Computed values

Y₃Ni₇Si₂ (space group R3̄m) by r2SCAN meta-GGA => shear elastic modulus 62.0 GPa, E-modulus 162 GPa, Poisson coefficient 0.31, mass density 7.02 g/cm^3, bulk modulus under hydrostatic loading 140 GPa, universal anisotropy index A^U 0.28
HfNiSi (space group Pnma) by r2SCAN meta-GGA => shear elastic modulus 115 GPa, E-modulus 285 GPa, Poisson coefficient 0.24, mass density 10.2 g/cm^3, bulk modulus under hydrostatic loading 184 GPa, universal anisotropy index A^U 0.15
Ti₄Ir₂Pd₃ (space group C2/m) by r2SCAN meta-GGA => shear elastic modulus 50.5 GPa, E-modulus 139 GPa, Poisson coefficient 0.38, mass density 10.9 g/cm^3, bulk modulus under hydrostatic loading 191 GPa, universal anisotropy index A^U 2.5
YZnSn2 (space group P4/mmm) by r2SCAN meta-GGA => shear elastic modulus 22.7 GPa, E-modulus 61.1 GPa, Poisson coefficient 0.35, mass density 7.03 g/cm^3, bulk modulus under hydrostatic loading 66.4 GPa, universal anisotropy index A^U 0.50
RbNb₄Br₁₁ (space group Pmma) by r2SCAN+rVV10 => shear elastic modulus 16.8 GPa, E-modulus 42.4 GPa, Poisson coefficient 0.26, mass density 5.21 g/cm^3, bulk modulus under hydrostatic loading 27.0 GPa, universal anisotropy index A^U 2.1
Ba₂SiS₄ (space group Ama2) by r2SCAN+rVV10 => shear elastic modulus 16.8 GPa, E-modulus 43.7 GPa, Poisson coefficient 0.30, mass density 3.65 g/cm^3, bulk modulus under hydrostatic loading 36.4 GPa, universal anisotropy index A^U 0.11; vs measured: Ba2SiS4 (orthorhombic, Pnma): density 3.93 g/cm³ (X-ray density)
CaNiP₂O₇ (space group P1̄) by r2SCAN+U => shear elastic modulus 39.6 GPa, E-modulus 104 GPa, Poisson coefficient 0.31, mass density 3.65 g/cm^3, bulk modulus under hydrostatic loading 89.3 GPa, universal anisotropy index A^U 2.1
Ca₂MgSbAs (space group Cmc2₁) by r2SCAN+rVV10 => shear elastic modulus 28.2 GPa, E-modulus 69.9 GPa, Poisson coefficient 0.24, mass density 3.62 g/cm^3, bulk modulus under hydrostatic loading 43.5 GPa, universal anisotropy index A^U 0.34
Sc₅Rh₂Ga₅ (space group Immm) by r2SCAN meta-GGA => shear elastic modulus 59.6 GPa, E-modulus 151 GPa, Poisson coefficient 0.26, mass density 6.00 g/cm^3, bulk modulus under hydrostatic loading 106 GPa, universal anisotropy index A^U 0.21
ZnScInO4 (space group Imma) by r2SCAN meta-GGA => shear elastic modulus 69.1 GPa, E-modulus 181 GPa, Poisson coefficient 0.31, mass density 5.58 g/cm^3, bulk modulus under hydrostatic loading 160 GPa, universal anisotropy index A^U 0.22
Sn3Sb4 (space group P-43m) by r2SCAN+rVV10 => shear elastic modulus 18.2 GPa, E-modulus 46.5 GPa, Poisson coefficient 0.28, mass density 5.84 g/cm^3, bulk modulus under hydrostatic loading 34.6 GPa, universal anisotropy index A^U 0.33
HfTi₃C₄ (space group Pm3̄m) by r2SCAN meta-GGA => shear elastic modulus 190 GPa, E-modulus 455 GPa, Poisson coefficient 0.20, mass density 7.12 g/cm^3, bulk modulus under hydrostatic loading 253 GPa, universal anisotropy index A^U 0.01
Sc₃VRu₄ (space group R3̄m) by r2SCAN meta-GGA => shear elastic modulus 80.2 GPa, E-modulus 209 GPa, Poisson coefficient 0.30, mass density 7.93 g/cm^3, bulk modulus under hydrostatic loading 178 GPa, universal anisotropy index A^U 0.39
Au2SnSb (space group P4/mmm) by r2SCAN meta-GGA => shear elastic modulus 19.1 GPa, E-modulus 53.3 GPa, Poisson coefficient 0.40, mass density 11.4 g/cm^3, bulk modulus under hydrostatic loading 86.4 GPa, universal anisotropy index A^U 11
Ni₂PtSn₄ (space group R3̄m) by r2SCAN meta-GGA => shear elastic modulus 52.2 GPa, E-modulus 136 GPa, Poisson coefficient 0.30, mass density 9.77 g/cm^3, bulk modulus under hydrostatic loading 116 GPa, universal anisotropy index A^U 0.37
GdPdBi (space group F-43m) by r2SCAN+rVV10 => shear elastic modulus 42.1 GPa, E-modulus 109 GPa, Poisson coefficient 0.29, mass density 10.5 g/cm^3, bulk modulus under hydrostatic loading 88.4 GPa, universal anisotropy index A^U 0.00; vs measured: Young's modulus 102 GPa (half-Heusler, polycrystal, PEM)
C₆H₁₀CoO₆ (space group C2/c) by r2SCAN+U+rVV10 => shear elastic modulus 15.6 GPa, E-modulus 41.1 GPa, Poisson coefficient 0.31, mass density 1.98 g/cm^3, bulk modulus under hydrostatic loading 33.3 GPa, universal anisotropy index A^U 1.9
ScHf₂ZrAs₄ (space group P2/m) by r2SCAN meta-GGA => shear elastic modulus 68.3 GPa, E-modulus 172 GPa, Poisson coefficient 0.26, mass density 8.23 g/cm^3, bulk modulus under hydrostatic loading 120 GPa, universal anisotropy index A^U 1.5
LaBiSnO₆ (space group P3̄1c) by r2SCAN meta-GGA => shear elastic modulus 51.1 GPa, E-modulus 135 GPa, Poisson coefficient 0.32, mass density 6.92 g/cm^3, bulk modulus under hydrostatic loading 123 GPa, universal anisotropy index A^U 0.67
Sc3Cu3Ge2Si (space group P-62m) by r2SCAN meta-GGA => shear elastic modulus 79.7 GPa, E-modulus 195 GPa, Poisson coefficient 0.22, mass density 5.81 g/cm^3, bulk modulus under hydrostatic loading 116 GPa, universal anisotropy index A^U 0.13
Co4Al11 (space group P-1) by r2SCAN meta-GGA => shear elastic modulus 69.2 GPa, E-modulus 178 GPa, Poisson coefficient 0.28, mass density 4.38 g/cm^3, bulk modulus under hydrostatic loading 137 GPa, universal anisotropy index A^U 0.34
V₆CoIr (space group Pm3̄) by r2SCAN meta-GGA => shear elastic modulus 123 GPa, E-modulus 313 GPa, Poisson coefficient 0.28, mass density 8.93 g/cm^3, bulk modulus under hydrostatic loading 233 GPa, universal anisotropy index A^U 0.27
YScCr₂B₈ (space group Pmc2₁) by r2SCAN meta-GGA => shear elastic modulus 213 GPa, E-modulus 477 GPa, Poisson coefficient 0.12, mass density 4.77 g/cm^3, bulk modulus under hydrostatic loading 208 GPa, universal anisotropy index A^U 0.07
Sc₄Ir₂PdGa (space group R3̄m) by r2SCAN meta-GGA => shear elastic modulus 46.6 GPa, E-modulus 126 GPa, Poisson coefficient 0.35, mass density 8.84 g/cm^3, bulk modulus under hydrostatic loading 138 GPa, universal anisotropy index A^U 0.82